{"compound": "YAsSe", "space_group": "I4/mmm", "method": "r²SCAN", "band center ε_4p − EF of occupied Se states [eV]": -2.53}
{"compound": "calcium rhodium germanide (Ca2Rh12Ge7)", "space_group": "P-6", "method": "r²SCAN", "shear modulus G [GPa]": 65.6, "E [GPa]": 175, "Poisson ratio": 0.33, "density [g/cc]": 9.24, "bulk modulus (K) [GPa]": 176, "universal elastic anisotropy index": 0.32}
{"compound": "C6H11Cl13N2Zn6", "space_group": "C2", "method": "r2SCAN+rVV10", "N 2p orbital occupancy per atom": 3.1, "band center ε_2p − E_VBM of occupied N states [eV]": -5.54, "H 1s orbital occupancy per atom": 0.7, "band center ε_1s − E_VBM of occupied H states [eV]": -5.05, "Zn 3d orbital occupancy per atom": 10, "band center ε_3d − E_VBM of occupied Zn states [eV]": -5.44}
{"compound": "barium platinum indium oxide (Ba2PtInO6)", "space_group": "R-3m", "method": "r²SCAN", "calculated VBM-to-CBM gap of the insulating spin channel [eV]": 2.15}
{"compound": "K2Cd3Ge2S8", "space_group": "C2", "method": "r2SCAN+rVV10", "size of the Ge NMR quadrupolar coupling CQ [MHz]": 13.2, "highest zero-field quadrupole resonance frequency of the Ge nuclei [MHz]": 2.04}
{"compound": "Ba2MgAsP", "space_group": "Cmc21", "method": "r2SCAN+rVV10", "shear modulus G [GPa]": 23.6, "E [GPa]": 59.2, "Poisson ratio": 0.25, "density [g/cc]": 4.32, "bulk modulus (K) [GPa]": 40.0, "universal elastic anisotropy index": 0.44}
{"compound": "C30H36N2O2", "space_group": "P-1", "method": "r2SCAN+rVV10", "electron effective mass mn* (density of states) [mₑ]": 3.2, "conduction-band effective DOS at 300 K [cm⁻³]": 1.5e+20, "energy difference between the first and second conduction bands [eV]": 1.14, "hole effective mass mh* [mₑ]": 5.1, "hole density-of-states effective mass [mₑ]": 4.6, "valence band effective density of states Nv at 300 K [cm⁻³]": 2.5e+20}
{"compound": "RbSrMnI5", "space_group": "C2/c", "method": "r2SCAN+U+rVV10", "Rb 4p orbital occupancy per atom": 6.0, "band center ε_4p − E_VBM of occupied Rb states [eV]": -9.85, "Mn 3d orbital occupancy per atom": 5.3, "band center ε_3d − E_VBM of occupied Mn states [eV]": -3.47, "I 5p orbital occupancy per atom": 5.7, "band center ε_5p − E_VBM of occupied I states [eV]": -1.10}
{"compound": "Fr2In2As2O", "space_group": "C2/m", "method": "r2SCAN+rVV10", "As 4p orbital occupancy per atom": 4.0, "band center ε_4p − E_VBM of occupied As states [eV]": -1.47, "O 2p orbital occupancy per atom": 5.1, "band center ε_2p − E_VBM of occupied O states [eV]": -2.49}
{"compound": "Sr2Pd4GeP3", "space_group": "P-4m2", "method": "r²SCAN", "interband contribution to ε2 at 0.5 eV": 64, "interband contribution to ε2 at 0.75 eV": 38, "interband contribution to ε2 at 1 eV": 28, "interband contribution to ε2 at 1.25 eV": 23, "interband contribution to ε2 at 1.5 eV": 17, "interband contribution to ε2 at 2 eV": 9.4}
{"compound": "intermetallic Ba8AgGa2", "space_group": "C2/m", "method": "r²SCAN", "E_above_hull [meV per atom]": 10, "crystal binding energy relative to isolated atoms [eV/atom]": 2.48, "density [g/cc]": 4.56}
{"compound": "SmSI", "space_group": "R-3m", "method": "r2SCAN+rVV10", "shear modulus G [GPa]": 11.1, "E [GPa]": 29.1, "Poisson ratio": 0.31, "density [g/cc]": 5.25, "bulk modulus (K) [GPa]": 23.5, "universal elastic anisotropy index": 0.52, "measured": "density = 5.27 g/cm³ (rhombohedral, X-ray density)"}
{"compound": "Sr2Ni17", "space_group": "R-3m", "method": "r²SCAN", "net magnetic moment μ [μB per atom]": 0.54}
{"compound": "Rb2LiCrI6", "space_group": "C2/m", "method": "r2SCAN+U+rVV10", "volume [Å³/atom]": 37.2}
{"compound": "intermetallic CaNiAl", "space_group": "Pnma", "method": "r²SCAN", "orbital-resolved DOS at EF for Ca 3d (eV⁻¹ per Ca atom)": 0.30, "orbital-resolved DOS at EF for Ni 3d (eV⁻¹ per Ni atom)": 0.46, "orbital-resolved DOS at EF for Al 3p (eV⁻¹ per Al atom)": 0.52}
{"compound": "intermetallic BaMg2Sn2", "space_group": "I4/mmm", "method": "r²SCAN", "reflectance (λ = 450 nm) [%]": 49, "reflectance (λ = 550 nm) [%]": 53, "reflectance (λ = 633 nm) [%]": 52, "reflectance (λ = 650 nm) [%]": 51}